We ran DFT (r2SCAN) on GaZn3Sr (I4mm) and found that its G is 31.0 GPa, its E-modulus is 79.0 GPa, its Poisson's ratio ν is 0.27, its calculated density is 5.85 g/cc, its bulk modulus is 58.5 GPa and its universal anisotropy factor AU is 0.57.
When AlSrSiH (P3m1) is calculated with DFT (r2SCAN), the G is 44.4 GPa, the E-modulus is 105 GPa, the Poisson's ratio ν is 0.19, the calculated density is 3.12 g/cc, the bulk modulus is 51.8 GPa and the universal anisotropy factor AU is 0.86.
When InLaSr2Se5 (Cmc21) is calculated with r2SCAN+rVV10, the G is 21.1 GPa, the E-modulus is 53.9 GPa, the Poisson's ratio ν is 0.28, the calculated density is 5.33 g/cc, the bulk modulus is 38.7 GPa and the universal anisotropy factor AU is 1.1.
We ran DFT (r2SCAN) on AgPt2Sr2 (Immm) and found that its G is 27.9 GPa, its E-modulus is 74.5 GPa, its Poisson's ratio ν is 0.33, its calculated density is 9.31 g/cc, its bulk modulus is 73.7 GPa and its universal anisotropy factor AU is 0.61.
When Ni12Gd2P7 (P-6) is calculated with DFT (r2SCAN), the G is 78.5 GPa, the E-modulus is 206 GPa, the Poisson's ratio ν is 0.31, the calculated density is 7.95 g/cc, the bulk modulus is 182 GPa and the universal anisotropy factor AU is 0.03.
When ScY2SbO7 (Imma) is calculated with DFT (r2SCAN), the G is 103 GPa, the E-modulus is 259 GPa, the Poisson's ratio ν is 0.26, the calculated density is 5.47 g/cc, the bulk modulus is 179 GPa and the universal anisotropy factor AU is 0.03.
We ran r2SCAN+rVV10 on Hf3CrS8 (R-3m) and found that its G is 15.5 GPa, its E-modulus is 41.1 GPa, its Poisson's ratio ν is 0.33, its calculated density is 5.41 g/cc, its bulk modulus is 33.2 GPa and its universal anisotropy factor AU is 12.
When ScMn5Ga7 (Imm2) is calculated with DFT (r2SCAN), the G is 47.7 GPa, the E-modulus is 119 GPa, the Poisson's ratio ν is 0.25, the calculated density is 6.73 g/cc, the bulk modulus is 76.9 GPa and the universal anisotropy factor AU is 0.19.